Ag1 Cl1, (001) slab, thickness t ≈ 11 Å
functional: LDA
electron affinity: 5.0 eV